Calculated properties

Q: What does transition-state theory on ωB97M-V//r2SCAN+rVV10 give for the reaction N-H* + AlMe3 → N-AlMe2* + CH4 (first ligand exchange) on AlN(10-10), with one NH2 on each top Al and one H on each top N (0.93 nm² cell) (remark: r2SCAN+rVV10 missed its lab check on barriers; a higher saddle may lie on the way; other bonds change too)?
A: The log10 of the rate constant of crossing the barrier in s⁻¹ (from the adsorbed state, 100 °C) is -3.6, the log10 of the rate constant of crossing the barrier in s⁻¹ (from the adsorbed state, 200 °C) is -0.2, the log10 of the rate constant of crossing the barrier in s⁻¹ (from the adsorbed state, 300 °C) is 1.9 and the log10 of the rate constant of crossing the barrier in s⁻¹ (from the adsorbed state, 400 °C) is 3.5.

Q: What does transition-state theory on ωB97M-V//r2SCAN+rVV10 give for the ligand transfer F* + Hhfac → hfac* + HF, which hands hfac to a top Ga atom (originally bonded to 3 F and 2 O) on fluorinated β-Ga<sub>2</sub>O<sub>3</sub> (010) surface with an F coverage of 11.6 nm⁻² (1.37 nm² cell) (remark: r2SCAN+rVV10 missed its lab check on barriers; a lower path may exist; the products lie above the transition state; the surface is metastable, as it has a lower form)?
A: The log10 of the rate constant of crossing the barrier in s⁻¹ (from the adsorbed state, 150 °C) is 4.4, the log10 of the rate constant of crossing the barrier in s⁻¹ (from the adsorbed state, 250 °C) is 5.9 and the log10 of the rate constant of crossing the barrier in s⁻¹ (from the adsorbed state, 350 °C) is 7.0.

Task: estimate the transition-state theory on ωB97M-V//r2SCAN+rVV10 result for the reaction O-H* + TiCl4 → O-TiCl3* + HCl (first ligand exchange) on OH-covered a-Ta<sub>2</sub>O<sub>5</sub> with 4.7 OH nm⁻² (1.27 nm² cell) (remark: r2SCAN+rVV10 missed its lab check on barriers; a lower path may exist; one patch of a glass that a learned potential made).
Answer: log10 of the rate constant of crossing the barrier in s⁻¹ (from the adsorbed state, 100 °C) 5.0, log10 of the rate constant of crossing the barrier in s⁻¹ (from the adsorbed state, 200 °C) 6.8, log10 of the rate constant of crossing the barrier in s⁻¹ (from the adsorbed state, 300 °C) 7.9 and log10 of the rate constant of crossing the barrier in s⁻¹ (from the adsorbed state, 400 °C) 8.7

Q: What does transition-state theory on RPBE//r2SCAN+rVV10 give for the reaction WCl5 → WCl4* + Cl* (dissociative adsorption) on bare Ir(111) surface (1.02 nm² cell) (remark: r2SCAN+rVV10 missed its lab check on barriers)?
A: The log10 of the rate constant of crossing the barrier in s⁻¹ (from the adsorbed state, 100 °C) is 9.7, the log10 of the rate constant of crossing the barrier in s⁻¹ (from the adsorbed state, 200 °C) is 10.3, the log10 of the rate constant of crossing the barrier in s⁻¹ (from the adsorbed state, 300 °C) is 10.8 and the log10 of the rate constant of crossing the barrier in s⁻¹ (from the adsorbed state, 400 °C) is 11.1.

Task: estimate the transition-state theory on r2SCAN+rVV10 result for the reaction SiH3Cl(g) → SiH3* + Cl* (dissociative adsorption) at the two atoms of one dimer (bare Ge and bare Ge) on otherwise H-passivated Si(001)-2×1 surface (2.36 nm² cell) (remark: this method missed its lab check on barriers).
Answer: log10 of the rate constant of crossing the barrier in s⁻¹ (from the adsorbed state, 800 °C) 10.1 and log10 of the rate constant of crossing the barrier in s⁻¹ (from the adsorbed state, 1000 °C) 10.4

Q: What does transition-state theory on HSE06-D3(BJ)//r2SCAN+rVV10 give for the etch step *La + *OH + HBr(g) → *La-Br + H2O(g) (HBr turning OH into H2O) on hydroxylated hexagonal La2O3(0001), with 10.0 OH per nm² (1.20 nm² cell) (remark: not checked against measurements; a higher saddle may lie on the way; a lower path may exist; the products lie above the transition state; the saddle covers only a later part of the step; the saddle may be that of another motion; the surface has many forms, and lower ones may exist; the surface is metastable, as it has a lower form)?
A: The log10 of the rate constant of crossing the barrier in s⁻¹ (from the start of the path, 25 °C) is 0.8, the log10 of the rate constant of crossing the barrier in s⁻¹ (from the start of the path, 250 °C) is 6.0 and the log10 of the rate constant of crossing the barrier in s⁻¹ (from the start of the path, 600 °C) is 8.9.

Q: What does transition-state theory on HSE06-D3(BJ)//r2SCAN+rVV10 give for the reaction O-H* + O-BCl2* → (O)2BCl* + HCl (later ligand exchange; following O-H* + BCl3 → O-BCl2* + HCl; the grafted B is bonded to one O and one OH of the surface) on OH-covered a-SiO<sub>2</sub> with 4.1 OH nm⁻² (1.45 nm² cell) (remark: r2SCAN+rVV10 missed its lab check on barriers; one patch of a glass that a learned potential made)?
A: The log10 of the rate constant of crossing the barrier in s⁻¹ (100 °C) is 5.4, the log10 of the rate constant of crossing the barrier in s⁻¹ (200 °C) is 7.0, the log10 of the rate constant of crossing the barrier in s⁻¹ (300 °C) is 8.1 and the log10 of the rate constant of crossing the barrier in s⁻¹ (400 °C) is 8.8.

Task: estimate the transition-state theory on HSE06-D3(BJ)//r2SCAN+rVV10 with a ωB97M-V cluster correction result for the reaction Cl* + H* → HCl(g) (recombinative desorption) at neighbouring atoms of two dimers in one row (Si-Cl and Si-H) on H/Si(001)-(2×1) (H on the remaining sites, one C at the other end of the first atom's dimer) (2.36 nm² cell) (remark: r2SCAN+rVV10 missed its lab check on barriers; a state with two lone dangling bonds may have a lower, spin-polarized form; the saddle may be that of another motion).
Answer: log10 of the rate constant of crossing the barrier in s⁻¹ (400 °C) -9.8, log10 of the rate constant of crossing the barrier in s⁻¹ (600 °C) -4.1, log10 of the rate constant of crossing the barrier in s⁻¹ (800 °C) -0.5 and log10 of the rate constant of crossing the barrier in s⁻¹ (1000 °C) 1.9

Q: What does transition-state theory on RPBE//r2SCAN+rVV10 give for the reaction O-H* + AlCl3 → O-AlCl2* + HCl (first ligand exchange) on OH-covered a-HfO<sub>2</sub> with 6.7 OH nm⁻² (1.19 nm² cell) (remark: r2SCAN+rVV10 missed its lab check on barriers; a higher saddle may lie on the way; a more strongly bound state lies off this path; one patch of a glass that a learned potential made; the products lie above the transition state)?
A: The log10 of the rate constant of crossing the barrier in s⁻¹ (from the adsorbed state, 100 °C) is -2.1, the log10 of the rate constant of crossing the barrier in s⁻¹ (from the adsorbed state, 200 °C) is 1.0, the log10 of the rate constant of crossing the barrier in s⁻¹ (from the adsorbed state, 300 °C) is 3.0 and the log10 of the rate constant of crossing the barrier in s⁻¹ (from the adsorbed state, 400 °C) is 4.4.

Task: estimate the transition-state theory on HSE06-D3(BJ)//r2SCAN+rVV10 result for the reaction SiCl3* + H* → SiCl2* + HCl(g) (elimination from an adsorbed fragment; the group's Cl leaves with the other site's H, and its Si atom bonds to that site) at the two atoms of one dimer (Si-SiCl3 and Si-H) on otherwise H-passivated Si(001)-2×1 surface (2.36 nm² cell) (remark: not checked against measurements).
Answer: log10 of the rate constant of crossing the barrier in s⁻¹ (400 °C) -8.3, log10 of the rate constant of crossing the barrier in s⁻¹ (600 °C) -3.3, log10 of the rate constant of crossing the barrier in s⁻¹ (800 °C) -0.1 and log10 of the rate constant of crossing the barrier in s⁻¹ (1000 °C) 2.0

Q: What does transition-state theory on RPBE//r2SCAN+rVV10 give for the reaction Sn (adatom) + Si (top layer) → Sn (top layer) + Si (adatom) (an adatom's exchange into the top layer) on clean Si(001)-(2×1) under −3.0% biaxial strain (2.22 nm² cell) (remark: not checked against measurements)?
A: The log10 of the rate constant of crossing the barrier in s⁻¹ (400 °C) is 1.5, the log10 of the rate constant of crossing the barrier in s⁻¹ (600 °C) is 4.1, the log10 of the rate constant of crossing the barrier in s⁻¹ (800 °C) is 5.7 and the log10 of the rate constant of crossing the barrier in s⁻¹ (1000 °C) is 6.8.

Task: estimate the transition-state theory on r2SCAN+rVV10 result for the ligand transfer F* + HCl → Cl* + HF, which hands Cl to a top La atom (originally bonded to 9 F) on LaF<sub>3</sub>(0001) surface (1.33 nm² cell) (remark: this method missed its lab check on barriers; the products lie above the transition state).
Answer: log10 of the rate constant of crossing the barrier in s⁻¹ (from the adsorbed state, 150 °C) 10.4, log10 of the rate constant of crossing the barrier in s⁻¹ (from the adsorbed state, 250 °C) 10.8 and log10 of the rate constant of crossing the barrier in s⁻¹ (from the adsorbed state, 350 °C) 11.0

Task: estimate the transition-state theory on r2SCAN+rVV10 result for the reaction Cl* + H* → HCl(g) (recombinative desorption) at the two atoms of one dimer (Ge-Cl and Ge-H) on hydrogen-covered Si<sub>0.75</sub>Ge<sub>0.25</sub> (001) surface with 2×1 periodicity, apart from the reaction site, with in-plane lattice constrained to silicon (ε = −1.0%) (2.36 nm² cell) (remark: this method missed its lab check on barriers; one random arrangement of the alloy; the products lie above the transition state).
Answer: log10 of the rate constant of crossing the barrier in s⁻¹ (400 °C) -0.4, log10 of the rate constant of crossing the barrier in s⁻¹ (600 °C) 2.7, log10 of the rate constant of crossing the barrier in s⁻¹ (800 °C) 4.7 and log10 of the rate constant of crossing the barrier in s⁻¹ (1000 °C) 6.1

Q: What does transition-state theory on RPBE//r2SCAN+rVV10 give for the reaction CH3* + H* → CH4(g) (recombinative desorption) at the two atoms of one dimer (Ga-CH3 and P-H) on otherwise clean (2×4)-reconstructed (001) surface of GaP with mixed dimers (2.36 nm² cell) (remark: r2SCAN+rVV10 missed its lab check on barriers; a higher saddle may lie on the way; the surface rearranged as it relaxed)?
A: The log10 of the rate constant of crossing the barrier in s⁻¹ (400 °C) is 1.6, the log10 of the rate constant of crossing the barrier in s⁻¹ (550 °C) is 3.7 and the log10 of the rate constant of crossing the barrier in s⁻¹ (700 °C) is 5.1.

Q: What does transition-state theory on ωB97M-V//r2SCAN+rVV10 give for the reaction GeH2(g) + H* → GeH3* (insertion in a surface bond) at a surface Ge atom on hydrogen-terminated Ge(111) surface (1.25 nm² cell) (remark: not checked against measurements; a barrierless path may exist)?
A: The log10 of the rate constant of crossing the barrier in s⁻¹ (from the adsorbed state, 300 °C) is 11.8, the log10 of the rate constant of crossing the barrier in s⁻¹ (from the adsorbed state, 400 °C) is 12.0 and the log10 of the rate constant of crossing the barrier in s⁻¹ (from the adsorbed state, 500 °C) is 12.1.

Task: estimate the transition-state theory on ωB97M-V//r2SCAN+rVV10 result for the reaction WF6 → WF5* + F* (dissociative adsorption) on bare (10-10)-oriented wurtzite ZnO substrate (1.34 nm² cell) (remark: r2SCAN+rVV10 missed its lab check on barriers).
Answer: log10 of the rate constant of crossing the barrier in s⁻¹ (from the adsorbed state, 100 °C) 8.0, log10 of the rate constant of crossing the barrier in s⁻¹ (from the adsorbed state, 200 °C) 9.1, log10 of the rate constant of crossing the barrier in s⁻¹ (from the adsorbed state, 300 °C) 9.8 and log10 of the rate constant of crossing the barrier in s⁻¹ (from the adsorbed state, 400 °C) 10.3

Task: estimate the transition-state theory on r2SCAN+rVV10 result for the reaction S (adatom) + Si (top layer) → S (top layer) + Si (adatom) (an adatom's exchange into the top layer) on clean Si(001)-(2×1) under +1.5% biaxial strain (2.44 nm² cell) (remark: not checked against measurements; a bare dimer is flat rather than buckled in some state; a higher saddle may lie on the way; a structure isn't fully relaxed; its electronic state is in doubt; on this stretched face a flat dimer may be lower; the path was followed in a higher electronic state).
Answer: log10 of the rate constant of crossing the barrier in s⁻¹ (400 °C) -0.6, log10 of the rate constant of crossing the barrier in s⁻¹ (600 °C) 2.6, log10 of the rate constant of crossing the barrier in s⁻¹ (800 °C) 4.6 and log10 of the rate constant of crossing the barrier in s⁻¹ (1000 °C) 6.0

Q: What does transition-state theory on rev-vdW-DF2//r2SCAN+rVV10 give for the reaction O-H* + MoO2Cl2 → O-MoO2Cl* + HCl (first ligand exchange) on hydroxylated MgO(111) with 13.1 bridging OH groups nm⁻² (0.91 nm² cell) (remark: r2SCAN+rVV10 missed its lab check on barriers)?
A: The log10 of the rate constant of crossing the barrier in s⁻¹ (from the adsorbed state, 100 °C) is 10.4, the log10 of the rate constant of crossing the barrier in s⁻¹ (from the adsorbed state, 200 °C) is 10.9, the log10 of the rate constant of crossing the barrier in s⁻¹ (from the adsorbed state, 300 °C) is 11.1 and the log10 of the rate constant of crossing the barrier in s⁻¹ (from the adsorbed state, 400 °C) is 11.3.

Task: estimate the transition-state theory on rev-vdW-DF2//r2SCAN+rVV10 result for the etch step *Cu + *I → CuI(g) (the Cu is an adatom, and takes I from the terrace) on Cu(111) whose terrace holds 1.1 I atoms per nm² (0.88 nm² cell) (remark: not checked against measurements; a higher saddle may lie on the way; the products lie above the transition state).
Answer: log10 of the rate constant of crossing the barrier in s⁻¹ (25 °C) 11.6, log10 of the rate constant of crossing the barrier in s⁻¹ (250 °C) 11.9 and log10 of the rate constant of crossing the barrier in s⁻¹ (600 °C) 12.0

Q: What does transition-state theory on ωB97M-V//r2SCAN+rVV10 with a CCSD(T) cluster correction give for the reaction N-H* + SiH2(NHtBu)2 → N-SiH2(NHtBu)* + tBuNH2 (first ligand exchange) on (0001) surface of β-Si<sub>3</sub>N<sub>4</sub> covered by 6.0 NH<sub>2</sub> and 6.0 NH per nm² (1.50 nm² cell) (remark: r2SCAN+rVV10 missed its lab check on barriers)?
A: The log10 of the rate constant of crossing the barrier in s⁻¹ (from the adsorbed state, 100 °C) is -7.9, the log10 of the rate constant of crossing the barrier in s⁻¹ (from the adsorbed state, 200 °C) is -3.6, the log10 of the rate constant of crossing the barrier in s⁻¹ (from the adsorbed state, 300 °C) is -0.9 and the log10 of the rate constant of crossing the barrier in s⁻¹ (from the adsorbed state, 400 °C) is 1.1.

Task: estimate the transition-state theory on rev-vdW-DF2//r2SCAN+rVV10 result for the reaction Mg(C5H5)2(g) + H* → MgC5H5* + C5H6(g) (exchange with a surface group; the molecule's C atom bonds to the surface group's H atom, and the rest of the molecule stays on the surface) at a surface P atom on In<sub>0.5</sub>Ga<sub>0.5</sub>P(001) 2×2 surface under H coverage (one H on each dimer, 1.28 nm² cell) (remark: not checked against measurements; one random arrangement of the alloy; the products lie above the transition state).
Answer: log10 of the rate constant of crossing the barrier in s⁻¹ (from the adsorbed state, 400 °C) 8.6, log10 of the rate constant of crossing the barrier in s⁻¹ (from the adsorbed state, 550 °C) 9.3 and log10 of the rate constant of crossing the barrier in s⁻¹ (from the adsorbed state, 700 °C) 9.9

Task: estimate the transition-state theory on rev-vdW-DF2//r2SCAN+rVV10 result for the reaction Te (adatom) + Sb (top layer) → Te (top layer) + Sb (adatom) (an adatom's exchange into the top layer) on unpassivated clean GaSb(110) surface (1.58 nm² cell) (remark: not checked against measurements; a spin crossing wasn't calculated; a structure isn't fully relaxed; its electronic state is in doubt).
Answer: log10 of the rate constant of crossing the barrier in s⁻¹ (from an intermediate, 400 °C) 6.1, log10 of the rate constant of crossing the barrier in s⁻¹ (from an intermediate, 550 °C) 7.3 and log10 of the rate constant of crossing the barrier in s⁻¹ (from an intermediate, 700 °C) 8.1

Q: What does transition-state theory on RPBE//r2SCAN+rVV10 give for the etch step *Al + *OH + HF(g) + NH3(g) → *Al-F + H2O(g) + NH3(g) (HF turning OH into H2O, with NH3 as the proton's relay) on hydroxyl-terminated α-Al<sub>2</sub>O<sub>3</sub>(0001) with 15.3 bridging OH groups per nm² (1.37 nm² cell) (remark: not checked against measurements; a lower path may exist; a surface atom is also pulled from its site; the products lie above the transition state)?
A: The log10 of the rate constant of crossing the barrier in s⁻¹ (from the adsorbed state, 25 °C) is -20.9, the log10 of the rate constant of crossing the barrier in s⁻¹ (from the adsorbed state, 250 °C) is -7.0 and the log10 of the rate constant of crossing the barrier in s⁻¹ (from the adsorbed state, 600 °C) is 0.4.